Simulation summary

[DD-r2SCAN] low quartz (silica), Pd at the Si position, net spin moment: 1 μB for charge +1, 2 μB for charge 0 (remark: the spin is unsure; a lower state was found; such values missed their lab check): structural relaxation energy of the q = +1 state from the atomic positions of the q = 0 state = 0.92 eV, Huang–Rhys S of the final charge state +1 after a vertical transition at the geometry of charge state 0 = 23, effective phonon energy at charge +1, +1/0 configuration coordinate = 29 meV, structural relaxation energy of the q = 0 state from the atomic positions of the q = +1 state = 0.96 eV, Huang–Rhys S of the final charge state 0 after a vertical transition at the geometry of charge state +1 = 22, effective phonon energy at charge 0, +1/0 configuration coordinate = 32 meV
[HSE] bixbyite In2O3 [Ia-3], vacancy of O next to interstitial H, net spin 0 μB at charge +3 and 1 μB at charge +2 (remark: one charge is never the lowest (negative U); the pair isn't bound at some charges; from an extrapolated curve; such values missed their lab check): structural relaxation energy of the q = +2 state from the atomic positions of the q = +3 state = 0.35 eV, Huang–Rhys S of the final charge state +2 after a vertical transition at the geometry of charge state +3 = 12
[r²SCAN] monoclinic hafnium oxide, vanadium at the Hf position, net spin moment: 1 μB for charge 0, 2 μB for charge -1 (remark: such values missed their lab check): structural relaxation energy of the q = 0 state from the atomic positions of the q = -1 state = 0.94 eV, Huang–Rhys S of the final charge state 0 after a vertical transition at the geometry of charge state -1 = 19, effective phonon energy at charge 0, 0/-1 configuration coordinate = 41 meV, structural relaxation energy of the q = -1 state from the atomic positions of the q = 0 state = 1.05 eV, Huang–Rhys S of the final charge state -1 after a vertical transition at the geometry of charge state 0 = 22, effective phonon energy at charge -1, 0/-1 configuration coordinate = 41 meV
[HISS] zinc-blende SiGe, Mn at the Si position, chemically ordered alloy, total spin moment of 4 μ_B in the -1 charge state and 5 μ_B in the -2 charge state (remark: such values missed their lab check): structural relaxation energy of the q = -1 state from the atomic positions of the q = -2 state = 0.12 eV, Huang–Rhys S of the final charge state -1 after a vertical transition at the geometry of charge state -2 = 6.3, effective phonon energy at charge -1, -1/-2 configuration coordinate = 19 meV, structural relaxation energy of the q = -2 state from the atomic positions of the q = -1 state = 0.13 eV, Huang–Rhys S of the final charge state -2 after a vertical transition at the geometry of charge state -1 = 6.4, effective phonon energy at charge -2, -1/-2 configuration coordinate = 20 meV